Computed values

When a Si dangling bond (backed by three C) near the interface of SiO2 on 4H-SiC(1-100) (0.4 Å into the 4H-SiC from interface 2) is calculated with HSE06 (remark: one site in one model), the integrated spin density in charge state 0 is 1 Bohr magnetons, the d(Si–C), shortest bond of the Si atom, q = 0 is 1.861 Å, the IAO-based partial atomic charge on Si at total charge 0 is 0.78 e and the max. Hirshfeld spin per atom (Si, q = 0) is 0.57 Bohr magnetons.
We ran HSE06 on a dangling Si orbital (three Si back-bond partners) close to the boundary between a nitrided SiO2 dielectric and (001)-oriented Si (in the silicon, 1.4 Å away from interface 1) (remark: one site in one model) and found that its integrated spin density in charge state +1 is 0.00 Bohr magnetons, its shortest bond length of the Si atom, to Si, charge state +1 is 2.282 Å and its IAO-based partial atomic charge on Si at total charge +1 is 0.23 e.
We ran HSE06 on oxygen vacancy with incorporated nitrogen near the interface between amorphous SiO2 and the amorphous InGaZnO4 beneath it (2.2 angstroms inside the InGaZnO4 (amorphous) from interface 1) (remark: one site in one model) and found that its integrated spin density in charge state 0 is 1 Bohr magnetons, its d(N–Ga), shortest bond of the N atom, q = 0 is 1.911 Å, its IAO-based partial atomic charge on N at total charge 0 is -0.66 e and its max. Hirshfeld spin per atom (N, q = 0) is 0.81 Bohr magnetons.
When one He atom on free-standing monolayer 1H-WS2 with two S vacancies, one in each face and as close as they can be (at its physisorption site) is calculated with r²SCAN+rVV10, the total spin magnetic moment is 0.00 Bohr magnetons.
When Mo_W defect in a free-standing 2H-WSe2 monolayer is calculated with HSE06 (remark: such sites, shapes and spins missed their lab check), the total spin magnetization for charge state 0 is 0.0 Bohr magnetons, the distance from Mo to the nearest Se atom, charge state q = 0 is 2.52 Å, the Bader charge of the Mo atom in charge state 0 is 1.02 e, the total spin magnetization for charge state -1 is 1 Bohr magnetons, the distance from Mo to the nearest Se atom, charge state q = -1 is 2.49 Å and the Bader charge of the Mo atom in charge state -1 is 1.03 e.
When hydrogen at an interstitial site near the junction of monoclinic-phase HfO2(001) and amorphous SiO2 (in monoclinic HfO2, 5.6 Å from interface 2, bonded to 1 O in the +1 charge state and to 3 Hf in the -1 charge state) is calculated with HSE06 (remark: one site in one model; its depth differs with its charge), the integrated spin density in charge state -1 is 0.00 Bohr magnetons, the d(H–Hf), shortest bond of the H atom, q = -1 is 1.994 Å and the IAO-based partial atomic charge on H at total charge -1 is -0.22 e.